dehydrated a-SiO₂ (strained, exposed Si sites, 1.4 free OH nm⁻²), surface O atom (bonded to 2 Si, and to Ru of the adsorbate; 1.8 Å below the adsorbate-free surface's top heavy atom) beside intact adsorbed RuO4, adsorbate coverage of 0.69 per nm² by r2SCAN+rVV10 (remark: one small patch, and a learned potential made the glass; the surface is metastable, as it has a lower form) => minimum O–Si bond length 1.67 Å, maximum O–Si bond length 1.94 Å, interatomic distance of the O-Ru bond (substrate to adsorbate) 2.29 Å